Calculated properties

| Compound | Case | Method | Remark | Result |
|---|---|---|---|---|
| thermal ALD of Ni2Si on Ni-terminated δ-Ni2Si(100) (axes b < a < c) from Ni(iPr-amd)2, then SiCl4, then H2 | doses: 10 Pa for 2 s then 100 Pa for 10 s then 100 Pa for 10 s, with 5 s purges, iPr-amd: N,N'-diisopropylacetamidinate | a mean-field microkinetic model on rev-vdW-DF2 (worse than guessing on published processes) | this model missed its lab check; growth from the precursor alone may be false; the model has no sink for the precursor's carbon, so any that stays limits growth; unlimited, CVD-like growth from an endless supply of gas, off the film's composition, with solid C favoured; the precursor alone deposits more if its residues can form a compound | net Ni growth per cycle (400 °C) 680 atoms/nm²; net Si growth per cycle (400 °C) 1.7 atoms/nm² |
| thermal ALD of NiSi on Ni/Si-terminated NiSi(111) from NiCl2, then SiH3CH3 | doses: 10 Pa for 2 s then 100 Pa for 10 s, with 5 s purges | a mean-field microkinetic model on rev-vdW-DF2 (worse than guessing on published processes) | this model missed its lab check; growth from the precursor alone may be false; saturation is unsure, as dense layers rebuild the surface; by-products leave only because the model's crowding weakens their binding; self-limited growth, off the film's composition, with solid C favoured; growth may be false, as a reactant would probably just condense | net Ni growth per cycle (200 °C) 7.2 atoms/nm²; net Si growth per cycle (200 °C) 0.0063 atoms/nm² |